Calculated properties

- diamond cubic Si (Fd-3m, #227), Zn substitutional, charge -1, spin 1/2, about Cs symmetry, nucleus: Si with 3 Si at 2.34 to 2.35 Å and 1 Zn at 2.50 Å, with the most spin: r2SCAN on HSE06 geometries spin density integrated over the atom's Voronoi cell 0.263 electrons